According to r2SCAN+SOC, Ga4 Ge1 Sb2 Te1 (I-42m) (remark: The undoped crystal's own electrons and holes change the coefficient by 10 μV/K or more up to 10¹⁸ per cm³ at 600 K and up to 10¹⁹ at 900 K, and the second set's often at heavier doping and lower temperature too. Those values, of which some even have their sign reversed, hang on the gap, and on giving electrons and holes the same relaxation time. r2SCAN usually makes a gap too narrow. HSE06 gives these bands a gap of 0.74 eV) has an intrinsic thermopower at 300 K of -336 uV/K, an intrinsic thermopower at 600 K of -194 uV/K and an intrinsic thermopower at 900 K of -147 uV/K.
At the r2SCAN+rVV10 level, Ba1 Te4 Y2 (Cmcm) shows a constant-volume specific heat capacity at 298 K of 0.207 J/(g K).
According to r²SCAN, Ba1 In1 Nd1 O4 (P2<sub>1</sub>/c) has a max. phonon frequency of 668 cm-1, a DOS-weighted average phonon frequency ω<sub>av</sub> of 261 cm-1, a Debye temperature θ<sub>D</sub> from the average phonon frequency of 501 K, a width of the largest phonon bandgap of 0 cm-1, a zero-point energy correction of 48.6 meV per atom and a constant-volume specific heat capacity at 298 K of 0.323 J/(g K).
At the r2SCAN+SOC level, monoclinic BaBiO<sub>3</sub> (C2/m) (remark: The undoped crystal's own electrons and holes change the coefficient by 10 μV/K or more up to 10¹⁸ per cm³ at 300 K, up to 10²⁰ at 600 K and up to 10²⁰ at 900 K, and the second set's often at heavier doping and lower temperature too. Those values, of which some even have their sign reversed, hang on the gap, and on giving electrons and holes the same relaxation time. r2SCAN usually makes a gap too narrow. HSE06 gives these bands a gap of 0.59 eV) shows a largest principal value of the undoped σ/τ tensor at 300 K of 0.076 ×10¹⁸ per Ω m s, a largest principal value of the undoped σ/τ tensor at 600 K of 1.6 ×10¹⁸ per Ω m s, a largest principal value of the undoped σ/τ tensor at 900 K of 5.4 ×10¹⁸ per Ω m s, an undoped conductivity-to-relaxation-time ratio in the second most conductive principal direction at 300 K of 0.048 ×10¹⁸ per Ω m s, an undoped conductivity-to-relaxation-time ratio in the second most conductive principal direction at 600 K of 1.1 ×10¹⁸ per Ω m s and an undoped conductivity-to-relaxation-time ratio in the second most conductive principal direction at 900 K of 4.0 ×10¹⁸ per Ω m s.